[PBEsol] Ti4GeN2 (space group Cmcm): near-Fermi-level density of states (DOS, window half-width ≈ 0.4 eV) = 0.488 states/eV per atom
[LDA] Co5Ni2Si2Ge2 (space group P3m1): near-Fermi-level density of states (DOS, window half-width ≈ 0.4 eV) = 0.911 states/eV per atom, largest local spin magnetic moment μ_spin = 0.002 μB
[AM05] ZrNbFe2P2 (space group Pmn21) (remark: doubtful: the average over energy may be far from the value at the Fermi level itself, and can even change the other way): near-Fermi-level density of states (DOS, window half-width ≈ 0.4 eV) = 0.657 states/eV per atom
[PBEsol] Fe6CoPtNi4 (space group Amm2): near-Fermi-level density of states (DOS, window half-width ≈ 0.4 eV) = 0.949 states/eV per atom, spin polarization near the Fermi level = -28.54 %, largest local spin magnetic moment μ_spin = 2.654 μB
[r2SCAN] La4Bi3Te (space group Cmmm): near-Fermi-level density of states (DOS, window half-width ≈ 0.4 eV) = 0.342 states/eV per atom, total energy with respect to the I4/mmm-ordered phase = 1.578 meV per atom
[r2SCAN] La3Y3P2As4 (space group C2), under uniaxial strain of +3% in the [010] direction: near-Fermi-level density of states (DOS, window half-width ≈ 0.4 eV) = 0.086 states/eV per atom, strain energy = 8.138 meV per atom, uniaxial stress (tension positive) = 3.285 GPa
[rev-vdW-DF2] HfZrMoS6 (space group P-31m): near-Fermi-level density of states (DOS, window half-width ≈ 0.4 eV) = 0.414 states/eV per atom, total energy with respect to the P312-ordered phase = -16.98 meV per atom
[PBEsol] Ge7Si6C (space group R3m): near-Fermi-level density of states (DOS, window half-width ≈ 0.4 eV) = 0.088 states/eV per atom